compound & symmetry & theory & remark & result & lab value \\
\hline
HfCoRuGa & F$\bar{4}$3m, no. 216 & r²SCAN & - & interband ε2 (0.5 eV) 23; interband ε2 (0.75 eV) 26; interband ε2 (1 eV) 32; interband ε2 (1.25 eV) 30; interband ε2 (1.5 eV) 30; interband ε2 (2 eV) 19 & - \\
6H-RbMnCl$_{3}$ & - & HSE & - & sizes of the largest moments within atomic spheres (Mn) 4.45 μB & RbMnCl3 (phase not stated): ordered moment 4.2 μB (for Mn, 4.2 K, from (102) magnetic line, neutron diffraction) \\
KNa$_{2}$PuCl$_{6}$ & R3, no. 146 & HSE & - & calculated least direct gap 3.77 eV & - \\
K$_{3}$Cu$_{2}$Br$_{7}$ & I4/mmm, no. 139 & r2SCAN+U+rVV10 & - & reflectance (450 nm) 1 %; reflectance (550 nm) 5 %; reflectance (633 nm) 11 %; reflectance (650 nm) 18 % & - \\
Mg$_{3}$Mn$_{4}$S$_{8}$ & C2/m, no. 12 & r²SCAN & - & log moment slope with log volume 0.20; hydrostatic bulk modulus 72.7 GPa & - \\
NaTbSi$_{2}$O$_{6}$ & P$\bar{1}$, no. 2 & HSE & 4f levels left out & calculated band gap 6.00 eV & - \\
LaCu$_{3}$Al$_{2}$ & Cmmm, no. 65 & r²SCAN & - & plasma frequency 4.96 eV; rms Fermi velocity 6.24 ×10⁵ m/s; resistivity times mean free path 13.1 ×10⁻¹⁶ Ω m²; lowest plasma frequency 4.60 eV; highest plasma frequency 5.41 eV; resistivity times mean free path along best axis 10.9 ×10⁻¹⁶ Ω m² & - \\
Tb2OS2 & P21/c & r²SCAN & - & mean Bader charge (Tb) 2.04 e; mean Bader charge (O) -1.40 e; mean Bader charge (S) -1.34 e & - \\